DFT results

monoclinic Cl12 Cu1 Fr4 Sb2 (C2/m, No. 12) by r2SCAN+rVV10 -> minimum Cu–Cl interatomic distance 2.33 angstrom, minimum Sb–Cl interatomic distance 2.47 angstrom, minimum Fr–Cl interatomic distance 3.61 angstrom
hexagonal Au1 Ga1 Hf4 N2 (P-6m2, No. 187) by r2SCAN meta-GGA -> minimum Hf–N interatomic distance 2.24 angstrom, minimum Hf–Ga interatomic distance 2.87 angstrom, minimum Hf–Au interatomic distance 2.91 angstrom
orthorhombic Li5 Rh6 U1 (Cmmm, No. 65) by r2SCAN meta-GGA -> minimum Li–Rh interatomic distance 2.51 angstrom, minimum U–Rh interatomic distance 2.52 angstrom
tetragonal Nb5 Rh4 Zn1 (P4/mmm, No. 123) by r2SCAN meta-GGA -> minimum Nb–Rh interatomic distance 2.78 angstrom, minimum Nb–Zn interatomic distance 2.82 angstrom
monoclinic B2 Ca1 F8 (C2/c, No. 15) by r2SCAN meta-GGA -> minimum B–F interatomic distance 1.40 angstrom, minimum Ca–F interatomic distance 2.31 angstrom
monoclinic Ca1 Mn3 O6 (P2_1/c, No. 14) by r2SCAN+U -> minimum Mn–O interatomic distance 1.83 angstrom, minimum Ca–O interatomic distance 2.24 angstrom
tetragonal In1 Mn1 Pd6 (P4/mmm, No. 123) by r2SCAN meta-GGA -> minimum Mn–Pd interatomic distance 2.75 angstrom, nearest-neighbour spacing d(Pd–Pd) 2.75 angstrom, minimum Pd–In interatomic distance 2.79 angstrom
tetragonal Ti1 Zr8 (I4/mmm, No. 139) by r2SCAN meta-GGA -> nearest-neighbour spacing d(Zr–Zr) 3.10 angstrom, minimum Zr–Ti interatomic distance 3.13 angstrom
orthorhombic Ca2 Sn1 Zn2 (Cmmm, No. 65) by r2SCAN meta-GGA -> nearest-neighbour spacing d(Zn–Zn) 2.59 angstrom, minimum Zn–Sn interatomic distance 2.87 angstrom, minimum Ca–Zn interatomic distance 3.04 angstrom
cubic Hg1 Mg3 Po4 (P-43m, No. 215) by r2SCAN+rVV10 -> minimum Mg–Po interatomic distance 2.87 angstrom, minimum Hg–Po interatomic distance 2.93 angstrom
orthorhombic Cu1 S2 Sc1 Sr1 Te1 (Cmcm, No. 63) by r2SCAN meta-GGA -> minimum Cu–S interatomic distance 2.29 angstrom, minimum Cu–Te interatomic distance 2.57 angstrom, minimum Sc–S interatomic distance 2.64 angstrom, minimum Sr–S interatomic distance 3.03 angstrom
GdSeS (P21/c) by r2SCAN meta-GGA -> nearest-neighbour spacing d(Se–Se) 2.48 angstrom, minimum Gd–S interatomic distance 2.80 angstrom
monoclinic Ag2 Co1 F6 (P2_1/c, No. 14) by r2SCAN+U -> minimum Co–F interatomic distance 1.83 angstrom, minimum Ag–F interatomic distance 2.22 angstrom
trigonal As2 Cs1 O8 Pu1 (P-3, No. 147) by r2SCAN+U -> minimum As–O interatomic distance 1.63 angstrom, minimum Pu–O interatomic distance 2.14 angstrom, minimum Cs–O interatomic distance 3.24 angstrom
monoclinic Ag1 O8 Pu1 S2 (C2/m, No. 12) by r2SCAN+U -> minimum S–O interatomic distance 1.44 angstrom, minimum Ag–O interatomic distance 2.39 angstrom, minimum Pu–O interatomic distance 2.40 angstrom
NaBeF3 (C2/c) by r2SCAN meta-GGA -> minimum Be–F interatomic distance 1.50 angstrom, minimum Na–F interatomic distance 2.21 angstrom
Gd4Ni11In20 (C2/m) by r2SCAN meta-GGA -> nearest-neighbour spacing d(Ni–Ni) 2.59 angstrom, minimum Ni–In interatomic distance 2.61 angstrom, minimum Gd–Ni interatomic distance 3.12 angstrom, minimum Gd–In interatomic distance 3.14 angstrom
MgAgAu (Imm2) by r2SCAN meta-GGA -> minimum Mg–Au interatomic distance 2.81 angstrom, minimum Mg–Ag interatomic distance 2.86 angstrom
monoclinic (C6H8N4)I2 (C2/m, No. 12) by r2SCAN+rVV10 -> minimum H–N interatomic distance 1.03 angstrom, minimum C–H interatomic distance 1.08 angstrom, nearest-neighbour spacing d(C–C) 1.40 angstrom, minimum H–I interatomic distance 2.74 angstrom
tetragonal Al1 Ca2 Cu3 Ga4 (P-4m2, No. 115) by r2SCAN meta-GGA -> minimum Cu–Ga interatomic distance 2.41 angstrom, minimum Ga–Al interatomic distance 2.55 angstrom, minimum Ca–Ga interatomic distance 3.14 angstrom
tetragonal Au1 Ni1 Zn2 (I4/mmm, No. 139) by r2SCAN meta-GGA -> minimum Au–Zn interatomic distance 2.66 angstrom, minimum Ni–Zn interatomic distance 2.66 angstrom
trigonal Cl6 Cs1 Li1 Ru1 (P312, No. 149) by r2SCAN+rVV10 -> minimum Ru–Cl interatomic distance 2.34 angstrom, minimum Li–Cl interatomic distance 2.50 angstrom, minimum Cs–Cl interatomic distance 3.41 angstrom
Y4Pt5Cu (C2/m) by r2SCAN meta-GGA -> minimum Pt–Cu interatomic distance 2.63 angstrom, nearest-neighbour spacing d(Pt–Pt) 2.82 angstrom, minimum Y–Pt interatomic distance 2.86 angstrom
Ra3Mn2RuO9 (R3m) by r2SCAN+U -> minimum Mn–O interatomic distance 1.90 angstrom, minimum Ru–O interatomic distance 1.99 angstrom, minimum Ra–O interatomic distance 2.92 angstrom